Computed values

gas-phase ligand exchange between MoO2Cl2 and Si2H6 to form MoH(O)2Cl and SiH3SiH2Cl | ωB97M-V//ωB97X-D3(BJ) (remark: not checked against measurements) | activation enthalpy at 298 K (from separated reactants, singlet path): 107.3 kJ/mol